Simulation summary

compound & system & theory & remark & result \\
\hline
a free-standing (-101) film of 8 cation layers cut from monoclinic (P21/c) ZrO2 & with 3 NH3 taken up on each face per 35 Å² cell & one-shot HSE06 on r2SCAN+rVV10 orbitals and geometries & not checked against measurements; sensitive to the arrangement of H; the k-mesh can miss a band edge & electron affinity (from the bulk band edge, mean of both faces) -0.23 eV \\
Pca2_1 HfO₂ (001) slab in vacuum (6 cation layers) & polar axis along c, uptake of 2 H₂O per face per 26 Å² cell, face polarity as cut & HSE06 on r2SCAN+rVV10 geometries & not checked against measurements; the lowest empty level may be a vacuum state; the film left that phase as it relaxed, and what it became depends on the search; sensitive to the arrangement of H; the k-mesh can miss a band edge & electron affinity (polarization's positive face) 0.64 eV; electron affinity (polarization's negative face) 1.09 eV; calculated band gap (counting any surface states) 4.9 eV \\
isolated slab with 6 metal-atom layers built from bulk P21/c Hf₀.₅Zr₀.₅O₂ in the (100) orientation & alternating Hf/Zr layers, 1 substitution(s) of 2 F for one O per 27 Å² cell on each side & one-shot HSE06 on r2SCAN+rVV10 orbitals and geometries & not checked against measurements; the k-mesh can miss a band edge & electron affinity (from the bulk band edge, mean of both faces) 4.32 eV \\